Simulation summary

We ran r²SCAN on an O dopant on a N site in V3PdN (R-3m, No. 166) (substitution level 1/7) and found that its density of states within about 0.4 eV of the Fermi level is 0.971 states/eV per atom.